Calculated properties

* NbMoBr$_{6}$ (P$\bar{3}$1m, #162): r2SCAN+U+rVV10 net magnetic moment μ 0.00 μ_B/atom
* Cs$_{2}$TlSb$_{3}$ (P6$_{3}$/mmc, #194): PBEsol heat of formation -0.32 eV per atom
* Na$_{3}$BS$_{3}$ (C2/c, #15): PBE net magnetic moment μ 0.00 μ_B/atom
* Mn$_{2}$TiRuO$_{6}$ (R3, #146): r2SCAN+U ρ$_{calc}$ 5.40 g/cm³, energy relative to the most stable decomposition products 47 meV per atom
* RbLiOs$_{2}$O$_{6}$ (P6$_{3}$/mcm, #193): r2SCAN mean atomic volume 15.6 Å³/atom
* 3R-CuAlO$_{2}$: an optimally tuned hybrid (PBE-based) optimally tuned short-range exact-exchange fraction 25.9 %, spread of the WF selected for tuning 0.93 Å²
* PdGeS (Cc): r2SCAN+rVV10 elastic shear modulus 45 GPa, Young modulus 115 GPa
* Na6CuF8 (P-6m2): r2SCAN net magnetic moment μ 0.00 μ_B/atom
* ThSnOS$_{2}$ (P4/nmm, #129): r2SCAN+rVV10 mean atomic volume 20.7 Å³/atom
* K$_{4}$IrO$_{3}$Te (P4$_{2}$/mmc, #131): r2SCAN ρ$_{calc}$ 2.99 g/cm³, crystal binding energy relative to isolated atoms 3.54 eV per atom, DOS at the Fermi level 0.132 per eV per atom
* NbTe$_{4}$ (P4/mcc, #124): r2SCAN net magnetic moment μ 0.00 μ_B/atom
* CsV2S2F (P4/mmm): r2SCAN heat of formation -1.72 eV per atom
* cubic KOsO$_{3}$: r2SCAN+rVV10 maximum local magnetic moment 0.97 μB, μ_0M_s 0.00 T, energy of the lowest non-ferromagnetic order relative to the ferromagnetic state -180 meV per magnetic atom
* KLuMg$_{2}$Pb$_{2}$ (P4/nmm, #129): r2SCAN calculated band gap 0.00 eV
* Li$_{2}$MnVF$_{6}$ (R3, #146): r2SCAN+U mean atomic volume 11.0 Å³/atom
* Ti$_{3}$Ta$_{6}$C$_{7}$Br$_{2}$ (P3m1, #156): r2SCAN mean atomic volume 13.2 Å³/atom
* ZrI$_{3}$ (Pmmn, #59): r2SCAN+rVV10 ρ$_{calc}$ 5.11 g/cm³, energy relative to the most stable decomposition products -57 meV per atom, crystal binding energy relative to isolated atoms 3.70 eV per atom; vs measured: ZrI3 (hexagonal, P63/mcm): density = 5.18 g/cm³
* UNI (P4/nmm, #129): r2SCAN+rVV10 heat of formation -1.64 eV per atom
* (CNCl)$_{3}$(CO$_{2}$) (Pmm2, #25): r2SCAN heat of formation -0.08 eV per atom
* AcNbO$_{4}$ (I4$_{1}$/a, #88), gap: HSE06: the Bethe-Salpeter equation (on r2SCAN's bands) BSE-calculated electron–hole binding energy of the lowest-lying spin-singlet exciton 1.362 eV, E(first bright exciton) − E(S$_{1}$) 174 meV, total oscillator strength per unit volume of the lowest-energy bright exciton 0.32 per nm³, oscillator strength f of the lowest-energy bright exciton, maximized over light polarization 1.0 per nm³, exciton singlet–triplet splitting 178.7 meV
* YNi2Si3 (I4/mmm): r2SCAN mean atomic volume 15.0 Å³/atom
* Cu4FeS5 (I-4): PBE calculated band gap 0.00 eV
* Ni$_{2}$O$_{3}$ (Pbcn, #60): PBE K$_{0}$ 216 GPa
* TlNbO$_{4}$ (P2/c, #13): r2SCAN+rVV10 heat of formation -2.09 eV per atom
* LaThPS3 (P21/m): r2SCAN elastic shear modulus 49 GPa, Young modulus 123 GPa
* RbMg$_{6}$Se$_{6}$Br (Imm2, #44): r2SCANh heat of formation -1.54 eV per atom
* SrAs3 (C2/m): PBE heat of formation -0.61 eV per atom
* CaHgGe (P6$_{3}$mc, #186): r2SCAN heat of formation -0.55 eV per atom
* TiOCl (Pmmn, #59), transition: Néel: r2SCAN+rVV10 fit to orders paramagnetic Curie temperature θ$_{p}$ by total-energy mapping of magnetic orders -169 K, magnon bandwidth from energy mapping 97 meV
* batisite (Na$_{2}$BaTi$_{2}$Si$_{4}$O$_{14}$) (Ima2, #46): r2SCAN net magnetic moment μ 0.00 μ_B/atom
* Ti$_{3}$V$_{2}$F$_{15}$ (P2/m, #10): r2SCAN+U heat of formation -3.48 eV per atom
* V3BrCl5 (Cm): r2SCAN energy relative to the most stable decomposition products 34 meV per atom